Relaxed structures from a DFT study of Ti on B's site at the perfect screw dislocation in BN (F-43m)

They can include metastable forms and reference structures, such as a clean host or a free molecule. Learned potentials proposed many of the starting structures, and made any amorphous part.

The defect in the dipole's cell (B287N288Ti, net moment 1 μB), relaxed in r2SCAN:
576
Lattice="13.5706 -12.5353 1.2763 13.1723 12.5353 -1.2763 0 0 10.2107" pbc="T T T"
N 7.887 5.989 -0.602
B 9.381 6.49 -0.473
N 10.879 3.884 -0.352
N 16.784 6.031 -0.358
B 18.263 6.564 -0.433
N 9.385 8.036 -0.445
N 15.317 3.932 -0.276
B 12.355 4.418 -0.31
B 16.787 4.471 -0.332
N 12.349 5.982 -0.332
B 13.822 6.519 -0.308
N 13.816 8.084 -0.281
B 10.86 8.571 -0.331
B 15.285 8.623 -0.276
N 13.87 1.823 -0.16
B 15.327 2.367 -0.196
N 10.859 10.131 -0.24
N 15.267 10.19 -0.195
B 12.314 10.679 -0.161
B 9.503 0.195 0.007
B 25.112 0.23 0.02
B 2.743 0.286 0.026
B 13.903 0.254 -0.023
N 11.043 -2.398 0.249
N 8.15 -0.384 0.243
Ti 20.482 0.236 0.212
B 7.047 0.389 0.244
N 2.709 1.853 0.17
B 4.16 2.399 0.252
N 4.161 3.953 0.341
B 19.953 -3.902 0.51
N 19.957 -2.329 0.471
B 8.082 -1.856 0.479
N 7.129 1.865 0.507
B 22.04 2.389 0.506
N 22.037 3.933 0.513
B 5.638 4.475 0.458
B 7.132 6.529 0.605
N 20.538 2.036 0.744
B 6.574 -3.894 0.766
N 6.571 -2.332 0.815
B 21.535 -1.934 0.845
B 8.649 2.33 0.793
N 8.641 3.891 0.765
B 19.008 4.49 0.819
N 10.126 5.964 0.849
N 19.011 6.039 0.796
N 5.087 -4.413 0.865
N 17.532 3.955 0.93
B 10.131 4.406 0.867
B 11.605 6.495 0.925
B 16.04 6.545 0.942
B 17.535 2.396 1.02
N 13.102 3.905 0.997
B 14.572 4.444 0.991
N 14.566 6.008 0.966
N 11.603 8.056 0.956
N 16.033 8.109 0.967
B 13.072 8.596 1.009
B 3.552 -1.805 1.086
N 11.658 1.797 1.077
N 16.075 1.85 1.102
B 13.117 2.338 1.077
N 13.059 10.161 1.092
B 14.514 10.706 1.126
N 21.687 -0.493 1.155
B 16.091 0.281 1.248
N 10.285 -0.319 1.339
N 14.654 -0.264 1.293
N 18.936 -0.271 1.284
N 25.861 -0.289 1.256
N 3.498 -0.233 1.256
B 11.711 0.224 1.262
B 22.961 0.194 1.331
B 0.554 0.257 1.299
B 4.922 0.325 1.335
B 14.697 -1.832 1.426
N 11.87 -10.732 1.479
B 13.325 -10.191 1.477
B 13.262 -3.936 1.547
N 13.245 -2.374 1.465
N 17.663 -2.353 1.54
B 10.294 -1.878 1.523
N 4.906 1.88 1.526
N 13.305 -8.627 1.556
B 14.772 -8.089 1.561
N 14.763 -6.528 1.586
B 11.803 -6.027 1.632
B 16.235 -5.993 1.609
N 11.796 -4.471 1.603
N 16.224 -4.436 1.584
B 17.698 -3.906 1.625
B 19.115 -1.792 1.56
N 22.816 1.784 1.612
B 10.34 -8.103 1.69
N 10.328 -6.55 1.708
N 8.834 -2.416 1.7
B 6.366 2.41 1.709
N 19.213 -6.51 1.757
B 8.828 -3.946 1.773
N 6.388 3.944 1.784
N 20.707 -4.453 1.877
B 21.255 4.453 1.883
B 7.329 -5.99 1.951
N 7.329 -4.438 1.958
N 19.757 3.959 2.049
B 7.886 4.435 1.954
N 7.887 5.988 1.952
B 22.214 -3.984 2.076
B 19.756 2.404 2.102
B 9.381 6.487 2.083
B 18.264 6.56 2.121
N 9.385 8.031 2.112
B 4.336 -3.893 2.201
N 22.234 -2.466 2.163
N 9.425 1.778 2.227
N 10.879 3.884 2.201
B 12.354 4.418 2.243
B 16.787 4.469 2.222
N 12.348 5.981 2.221
N 16.784 6.03 2.194
B 13.822 6.519 2.245
B 10.86 8.568 2.225
N 4.317 -2.323 2.282
B 23.694 -1.893 2.328
B 5.786 -1.791 2.25
N 18.283 1.873 2.288
B 10.894 2.315 2.28
N 15.317 3.931 2.276
N 13.816 8.083 2.273
B 15.285 8.622 2.278
N 10.86 10.126 2.317
N 13.87 1.823 2.393
B 15.328 2.366 2.358
N 15.267 10.189 2.358
B 12.313 10.676 2.395
N 1.305 -0.261 2.535
N 23.707 -0.323 2.528
N 5.695 -0.204 2.535
B 13.904 0.253 2.531
B 18.275 0.307 2.477
N 12.466 -0.291 2.579
N 16.838 -0.239 2.572
B 9.503 0.194 2.56
B 25.116 0.227 2.587
B 2.743 0.286 2.58
N 14.079 -10.709 2.712
B 15.531 -10.166 2.746
N 15.451 -2.351 2.746
B 12.495 -1.857 2.718
B 16.906 -1.811 2.736
N 2.709 1.853 2.723
B 11.107 -10.21 2.835
N 15.518 -8.603 2.827
N 14.008 -4.452 2.835
B 15.476 -3.916 2.827
N 11.042 -2.399 2.802
N 8.149 -0.385 2.795
B 7.046 0.389 2.797
B 4.16 2.399 2.805
N 11.085 -8.642 2.909
B 12.556 -8.11 2.866
B 16.986 -8.065 2.881
N 12.547 -6.548 2.888
N 16.983 -6.508 2.909
B 14.018 -6.014 2.862
B 11.049 -3.954 2.89
N 4.161 3.953 2.894
B 9.575 -6.028 3.032
B 18.463 -5.982 2.985
N 9.573 -4.481 3.007
N 18.458 -4.424 2.962
N 19.947 -2.347 3.016
B 8.081 -1.857 3.032
B 22.019 2.327 3.045
B 5.639 4.475 3.011
B 19.946 -3.903 3.063
N 7.129 1.865 3.06
N 22.012 3.895 3.067
N 8.083 -6.531 3.159
B 7.132 6.53 3.158
B 6.574 -3.895 3.319
N 20.509 1.854 3.309
B 8.649 2.33 3.346
N 8.641 3.891 3.318
N 19.011 6.033 3.348
N 5.087 -4.415 3.418
N 6.571 -2.333 3.368
B 21.457 -1.874 3.363
B 10.131 4.406 3.421
B 19.01 4.477 3.367
N 10.125 5.964 3.403
N 13.101 3.905 3.55
N 17.531 3.951 3.483
B 14.571 4.443 3.543
N 14.566 6.008 3.519
B 11.605 6.495 3.478
B 16.04 6.544 3.494
N 11.602 8.055 3.51
N 16.033 8.109 3.519
B 3.552 -1.805 3.639
N 21.531 -0.397 3.608
B 20.414 0.38 3.56
N 11.657 1.797 3.629
B 13.117 2.338 3.629
B 17.535 2.391 3.568
B 13.071 8.595 3.562
N 13.058 10.16 3.646
N 16.074 1.85 3.653
B 14.513 10.705 3.679
N 14.653 -0.264 3.846
N 25.861 -0.29 3.816
N 3.498 -0.233 3.809
N 19.064 -0.215 3.825
B 11.71 0.224 3.815
B 22.883 0.195 3.845
B 16.094 0.28 3.797
N 10.285 -0.319 3.892
B 0.553 0.256 3.856
B 4.922 0.325 3.888
N 11.871 -10.734 4.035
B 13.325 -10.192 4.032
N 13.243 -2.375 4.018
B 14.695 -1.832 3.978
N 13.305 -8.627 4.11
B 14.772 -8.089 4.114
N 14.764 -6.527 4.139
N 16.228 -4.429 4.137
B 13.261 -3.938 4.099
N 17.681 -2.33 4.091
B 10.294 -1.878 4.076
B 19.151 -1.791 4.113
N 4.906 1.88 4.079
B 10.327 -8.122 4.243
B 11.799 -6.033 4.185
B 16.237 -5.991 4.162
N 11.793 -4.475 4.156
B 17.704 -3.898 4.176
N 22.8 1.774 4.162
N 10.32 -6.562 4.261
N 19.213 -6.511 4.31
B 8.827 -3.948 4.326
N 8.834 -2.418 4.253
B 6.366 2.411 4.262
N 6.389 3.945 4.336
N 20.705 -4.452 4.428
B 21.252 4.439 4.431
B 7.327 -5.995 4.503
N 7.329 -4.44 4.51
B 7.886 4.436 4.507
N 7.887 5.99 4.504
B 22.205 -3.966 4.617
N 19.758 3.944 4.595
B 9.379 6.494 4.633
N 22.215 -2.436 4.689
B 19.74 2.394 4.678
N 16.784 6.03 4.746
B 18.263 6.56 4.669
N 9.38 8.044 4.66
B 4.336 -3.894 4.753
N 4.317 -2.323 4.835
B 5.786 -1.792 4.803
N 9.425 1.778 4.779
N 18.275 1.871 4.846
B 10.894 2.314 4.832
N 10.879 3.884 4.753
N 15.316 3.931 4.828
B 12.355 4.418 4.795
B 16.786 4.468 4.771
N 12.349 5.981 4.774
B 13.822 6.519 4.797
N 13.816 8.083 4.825
B 10.856 8.574 4.775
B 15.285 8.622 4.83
B 23.675 -1.886 4.87
N 13.869 1.823 4.945
B 15.327 2.366 4.907
N 10.851 10.132 4.865
N 15.267 10.189 4.91
B 12.307 10.678 4.945
B 18.289 0.305 5.033
N 1.304 -0.261 5.09
N 12.465 -0.291 5.131
N 23.666 -0.323 5.059
N 5.695 -0.204 5.088
N 16.847 -0.238 5.109
B 9.503 0.194 5.113
B 25.094 0.226 5.13
B 2.743 0.286 5.134
B 13.903 0.253 5.081
N 14.078 -10.71 5.266
B 15.531 -10.166 5.299
N 15.452 -2.35 5.296
B 12.494 -1.857 5.27
B 16.905 -1.807 5.281
N 8.149 -0.385 5.348
B 7.047 0.389 5.35
N 2.709 1.853 5.276
B 11.094 -10.218 5.386
N 15.518 -8.603 5.38
B 12.552 -8.114 5.418
B 16.986 -8.065 5.434
N 12.544 -6.551 5.44
B 14.017 -6.015 5.414
N 14.008 -4.453 5.387
B 11.047 -3.956 5.443
B 15.476 -3.915 5.378
N 11.042 -2.4 5.355
B 4.16 2.399 5.358
N 4.161 3.953 5.446
N 11.077 -8.648 5.462
N 16.983 -6.507 5.462
B 18.463 -5.982 5.537
N 18.457 -4.423 5.515
B 9.572 -6.033 5.583
N 9.572 -4.484 5.559
B 19.944 -3.904 5.614
N 19.941 -2.344 5.561
B 8.081 -1.857 5.584
N 7.129 1.865 5.613
B 21.998 2.333 5.609
N 22.009 3.899 5.622
B 5.639 4.475 5.564
N 8.081 -6.538 5.71
B 7.133 6.531 5.71
B 6.574 -3.896 5.87
N 6.571 -2.333 5.92
B 21.448 -1.874 5.889
N 20.489 1.878 5.898
B 8.649 2.33 5.899
N 8.641 3.892 5.87
B 19.006 4.487 5.913
N 19.01 6.037 5.895
N 5.087 -4.414 5.969
N 17.529 3.954 6.034
B 10.131 4.407 5.972
N 10.125 5.966 5.953
B 11.605 6.496 6.029
B 16.04 6.545 6.045
N 21.524 -0.402 6.113
B 17.529 2.395 6.118
N 13.101 3.905 6.102
B 14.571 4.444 6.095
N 14.566 6.008 6.071
N 11.602 8.057 6.059
N 16.033 8.109 6.071
B 13.071 8.596 6.113
B 3.552 -1.805 6.191
N 11.657 1.797 6.182
N 16.072 1.851 6.204
B 13.117 2.338 6.181
N 13.058 10.161 6.195
B 14.513 10.706 6.23
B 16.094 0.283 6.34
N 10.285 -0.319 6.444
N 14.655 -0.263 6.394
N 25.847 -0.29 6.363
N 3.498 -0.233 6.362
N 18.993 -0.233 6.356
B 11.71 0.224 6.366
B 22.877 0.19 6.385
B 0.547 0.256 6.406
B 4.922 0.325 6.44
B 20.387 0.388 6.384
B 14.696 -1.831 6.528
N 11.861 -10.737 6.586
B 13.32 -10.194 6.583
N 13.244 -2.375 6.569
N 17.671 -2.337 6.642
B 10.294 -1.878 6.628
B 19.121 -1.79 6.642
N 4.907 1.88 6.632
N 13.302 -8.629 6.662
B 14.77 -8.09 6.666
N 14.763 -6.528 6.691
B 11.798 -6.034 6.737
B 16.236 -5.992 6.714
N 11.793 -4.475 6.708
N 16.226 -4.431 6.69
B 13.261 -3.938 6.651
B 17.701 -3.902 6.728
N 22.796 1.78 6.715
B 10.325 -8.122 6.795
N 10.319 -6.562 6.814
N 8.834 -2.417 6.805
B 6.366 2.411 6.814
N 19.213 -6.51 6.862
B 8.827 -3.948 6.877
N 6.389 3.945 6.889
N 20.705 -4.45 6.98
B 21.255 4.455 6.98
B 7.328 -5.994 7.052
N 7.329 -4.439 7.061
N 19.751 3.98 7.144
B 7.886 4.437 7.059
N 7.887 5.991 7.056
B 22.202 -3.959 7.167
N 22.21 -2.42 7.245
B 19.742 2.457 7.202
B 9.38 6.493 7.183
B 18.262 6.565 7.221
N 9.383 8.041 7.208
B 4.336 -3.893 7.305
N 9.426 1.778 7.332
N 10.879 3.884 7.306
B 12.355 4.418 7.348
B 16.785 4.471 7.324
N 12.349 5.982 7.326
N 16.784 6.031 7.298
B 13.822 6.519 7.349
B 10.859 8.573 7.325
N 4.318 -2.323 7.387
B 23.673 -1.883 7.421
B 5.786 -1.791 7.355
N 18.274 1.881 7.397
B 10.894 2.315 7.384
N 15.316 3.932 7.38
N 13.816 8.084 7.377
B 15.285 8.622 7.382
N 10.858 10.133 7.414
N 13.869 1.823 7.497
B 15.326 2.367 7.46
N 15.267 10.19 7.462
B 12.312 10.678 7.494
N 1.303 -0.261 7.639
N 23.654 -0.319 7.614
N 5.696 -0.203 7.64
B 13.902 0.254 7.632
B 18.251 0.313 7.564
N 12.465 -0.291 7.682
N 16.833 -0.236 7.666
B 9.503 0.194 7.665
B 25.092 0.228 7.681
B 2.743 0.286 7.684
N 14.075 -10.711 7.818
N 15.451 -2.35 7.849
B 12.494 -1.857 7.822
B 16.9 -1.808 7.834
N 2.709 1.853 7.828
B 11.094 -10.216 7.935
B 15.53 -10.167 7.851
N 15.517 -8.604 7.932
N 14.008 -4.452 7.94
B 15.476 -3.916 7.931
N 11.042 -2.399 7.907
N 8.15 -0.384 7.9
B 7.047 0.389 7.902
B 4.16 2.399 7.91
N 11.078 -8.646 8.013
B 12.552 -8.113 7.969
B 16.986 -8.065 7.986
N 12.545 -6.55 7.992
N 16.983 -6.508 8.014
B 14.017 -6.015 7.967
B 11.048 -3.954 7.995
N 4.161 3.953 7.998
B 9.574 -6.028 8.135
B 18.464 -5.982 8.089
N 9.574 -4.481 8.111
N 18.459 -4.422 8.067
N 19.949 -2.346 8.116
B 8.082 -1.857 8.137
B 22.029 2.361 8.144
B 5.639 4.475 8.116
B 19.947 -3.905 8.167
B 20.467 0.418 8.183
N 7.129 1.865 8.165
N 22.019 3.915 8.171
N 8.084 -6.529 8.262
B 7.133 6.53 8.264
B 6.574 -3.894 8.422
N 20.516 1.93 8.406
N 8.641 3.891 8.423
N 19.008 6.047 8.449
N 5.087 -4.412 8.521
N 6.571 -2.332 8.472
B 21.462 -1.879 8.467
B 8.649 2.33 8.451
B 10.131 4.407 8.525
B 19.004 4.505 8.464
N 10.125 5.966 8.506
N 17.53 3.958 8.587
B 14.572 4.444 8.649
N 14.566 6.008 8.624
B 11.605 6.496 8.582
B 16.04 6.545 8.599
N 11.602 8.057 8.612
N 16.033 8.11 8.624
B 3.552 -1.805 8.743
N 11.658 1.797 8.735
B 13.117 2.338 8.734
B 17.531 2.398 8.67
N 13.102 3.905 8.655
B 13.071 8.597 8.666
N 13.059 10.162 8.747
N 21.514 -0.384 8.785
N 16.072 1.852 8.758
B 14.514 10.706 8.783
N 14.648 -0.263 8.946
N 25.856 -0.288 8.91
N 3.498 -0.233 8.913
N 19.035 -0.223 8.896
B 11.711 0.224 8.919
B 16.081 0.283 8.894
N 10.285 -0.319 8.997
B 22.904 0.198 8.962
B 0.552 0.257 8.955
B 4.922 0.325 8.992
N 11.862 -10.735 9.137
B 13.321 -10.193 9.135
N 13.244 -2.374 9.122
B 14.694 -1.832 9.082
N 13.303 -8.628 9.213
B 14.771 -8.09 9.218
N 14.764 -6.528 9.244
N 16.228 -4.431 9.242
B 13.261 -3.937 9.204
N 17.673 -2.333 9.194
B 10.295 -1.877 9.181
B 19.121 -1.796 9.181
N 4.907 1.88 9.184
B 10.332 -8.112 9.346
B 11.801 -6.03 9.29
B 16.237 -5.992 9.267
N 11.794 -4.473 9.26
B 17.703 -3.903 9.282
N 22.805 1.788 9.265
N 10.323 -6.555 9.366
N 19.214 -6.51 9.415
B 8.828 -3.945 9.43
N 8.835 -2.416 9.357
B 6.366 2.411 9.367
N 6.389 3.945 9.441
N 20.708 -4.45 9.533
B 21.264 4.466 9.533
B 7.329 -5.987 9.606
N 7.33 -4.436 9.614
B 7.886 4.436 9.612
B 22.213 -3.971 9.718
N 19.755 3.994 9.684
N 22.231 -2.445 9.796
B 19.756 2.482 9.754
B 4.336 -3.893 9.858
N 4.317 -2.323 9.94
B 5.786 -1.791 9.908
N 9.426 1.778 9.885
B 10.895 2.315 9.937
B 23.693 -1.887 9.972
N 18.282 1.88 9.951
B 18.22 0.304 10.139
N 1.304 -0.26 10.191
N 12.466 -0.29 10.237
N 23.694 -0.316 10.161
N 5.696 -0.204 10.193
N 16.818 -0.24 10.208
N 14.078 -10.71 10.369
B 15.531 -10.166 10.403
N 15.449 -2.352 10.401
B 12.495 -1.856 10.376
B 16.9 -1.817 10.393
B 11.104 -10.211 10.49
N 15.518 -8.603 10.484
B 12.556 -8.111 10.522
B 16.986 -8.065 10.539
N 12.547 -6.548 10.545
B 14.018 -6.014 10.519
N 14.008 -4.452 10.492
B 11.05 -3.952 10.548
B 15.475 -3.918 10.485
N 11.083 -8.641 10.565
N 16.984 -6.507 10.567
B 18.465 -5.982 10.642
N 18.461 -4.42 10.62
B 9.578 -6.023 10.688
N 9.575 -4.478 10.664
N 8.086 -6.523 10.814
